DFT results

formula	space group	theory	remark	E_f [eV atom⁻¹]
rhombohedral InGa4AsP4	R3m	r2SCAN+D3(BJ)	doubtful: it includes the strain energy of another functional's geometry	-0.44
monoclinic CsRbAs2F8	C2	LDA	-	-2.60
VW2CN2	Amm2	PBEsol	-	-0.55
orthorhombic La3Bi2Te	Immm	PBEsol	-	-1.27
hexagonal ReNi5	P-62m	LDA	-	-0.05
trigonal HfTa3Ga2N2	P3m1	optPBE-vdW	doubtful: it includes the strain energy of another functional's geometry	-0.74
monoclinic Ba4Cd2BiAs3	Cm	r2SCAN+SOC	-	-1.10
hexagonal NbCuB	P-62m	r2SCAN	-	-0.27
Al5P3AsSb	R3m	MS1	doubtful: it includes the strain energy of another functional's geometry	-0.58
monoclinic ZnAlSiN3	P21	PBEsol	-	-1.08
hexagonal Li3Zn	P-6m2	HSE06	-	-0.03
tetragonal HfZrNb2Si2	I4mm	MS0	doubtful: it includes the strain energy of another functional's geometry	-0.65
tetragonal WCuAl2	I4/mmm	HSE06	-	0.05
orthorhombic CaMgTe2	Cmcm	PET-OMAD-S+D3(BJ) (machine-learned potential)	-	-1.17
rhombohedral ScHfN2	R-3m	r2SCAN	-	-2.12
Zr2Cu3In2	R-3m	SevenNet-l3i5 (machine-learned potential)	-	-0.08